Computed values

pair of neutral Co and Br atoms in vacuum, lowest electronic state found, head-on collision, by centre-of-mass energy / scalar-relativistic CCSD(T) (remark: not checked against measurements) / distance of closest approach r0 at E = 1000 eV 0.570 Å
pair of neutral Ni and Tl atoms in vacuum, lowest electronic state found, head-on collision, by centre-of-mass energy / scalar-relativistic LDA (remark: not checked against measurements; lacks spin-orbit coupling, which matters here) / distance of closest approach r0 at E = 1 eV 1.817 Å / distance of closest approach r0 at E = 3 eV 1.738 Å / distance of closest approach r0 at E = 10 eV 1.585 Å / distance of closest approach r0 at E = 30 eV 1.387 Å / distance of closest approach r0 at E = 100 eV 1.132 Å
pair of neutral Na and Pt atoms in vacuum, lowest electronic state found, head-on collision, by centre-of-mass energy / scalar-relativistic MP2 (remark: not checked against measurements; less sure, as one determinant describes the pair poorly) / distance of closest approach r0 at E = 300 eV 0.765 Å
pair of neutral Si and Cu atoms in vacuum, lowest electronic state found, head-on collision, by centre-of-mass energy / scalar-relativistic LDA (remark: not checked against measurements) / distance of closest approach r0 at E = 1000 eV 0.4603 Å / distance of closest approach r0 at E = 3000 eV 0.3073 Å
pair of neutral Be and Ar atoms in vacuum, lowest electronic state found, head-on collision, by centre-of-mass energy / scalar-relativistic Hartree-Fock (remark: not checked against measurements) / distance of closest approach r0 at E = 1 eV 2.300 Å / distance of closest approach r0 at E = 3 eV 1.686 Å / distance of closest approach r0 at E = 10 eV 1.282 Å / distance of closest approach r0 at E = 30 eV 1.005 Å / distance of closest approach r0 at E = 100 eV 0.700 Å / distance of closest approach r0 at E = 300 eV 0.4533 Å
pair of neutral C and Zn atoms in vacuum, lowest electronic state found, head-on collision, by centre-of-mass energy / scalar-relativistic MP2 (remark: not checked against measurements) / distance of closest approach r0 at E = 1000 eV 0.3534 Å / distance of closest approach r0 at E = 3000 eV 0.217 Å
pair of neutral Os and Pb atoms in vacuum, lowest electronic state found, head-on collision, by centre-of-mass energy / scalar-relativistic r²SCAN (remark: not checked against measurements) / distance of closest approach r0 at E = 300 eV 1.042 Å / distance of closest approach r0 at E = 1000 eV 0.792 Å / distance of closest approach r0 at E = 3000 eV 0.596 Å
an isolated pair of neutral Fe and Ta atoms, lowest electronic state found, head-on collision, by centre-of-mass energy / scalar-relativistic PBE0 (remark: not checked against measurements; lacks spin-orbit coupling, which matters here) / distance of closest approach r0 at E = 1 eV 1.626 Å / distance of closest approach r0 at E = 3 eV 1.544 Å / distance of closest approach r0 at E = 10 eV 1.405 Å / distance of closest approach r0 at E = 30 eV 1.242 Å / distance of closest approach r0 at E = 100 eV 1.033 Å
pair of neutral As and Rh atoms in vacuum, lowest electronic state found, head-on collision, by centre-of-mass energy / scalar-relativistic CCSD(T) (remark: not checked against measurements) / distance of closest approach r0 at E = 1000 eV 0.629 Å / distance of closest approach r0 at E = 3000 eV 0.4555 Å
pair of neutral Ti and Ba atoms in vacuum, lowest electronic state found, head-on collision, by centre-of-mass energy / scalar-relativistic r²SCAN (remark: not checked against measurements; r2SCAN's free Ti atom has a configuration that isn't the lowest in CCSD(T)) / distance of closest approach r0 at E = 1 eV 2.090 Å / distance of closest approach r0 at E = 3 eV 1.938 Å / distance of closest approach r0 at E = 10 eV 1.693 Å / distance of closest approach r0 at E = 30 eV 1.434 Å / distance of closest approach r0 at E = 100 eV 1.133 Å
pair of neutral K and Y atoms in vacuum, lowest electronic state found, head-on collision, by centre-of-mass energy / scalar-relativistic Hartree-Fock (remark: not checked against measurements) / distance of closest approach r0 at E = 1 eV 2.722 Å / distance of closest approach r0 at E = 3 eV 2.281 Å / distance of closest approach r0 at E = 10 eV 1.839 Å / distance of closest approach r0 at E = 30 eV 1.468 Å / distance of closest approach r0 at E = 100 eV 1.101 Å / distance of closest approach r0 at E = 300 eV 0.821 Å
pair of neutral Cl and Pt atoms in vacuum, lowest electronic state found, head-on collision, by centre-of-mass energy / scalar-relativistic ωB97M-V (remark: not checked against measurements; lacks spin-orbit coupling, which matters here) / distance of closest approach r0 at E = 1 eV 1.691 Å / distance of closest approach r0 at E = 3 eV 1.630 Å / distance of closest approach r0 at E = 10 eV 1.493 Å / distance of closest approach r0 at E = 30 eV 1.304 Å / distance of closest approach r0 at E = 100 eV 1.059 Å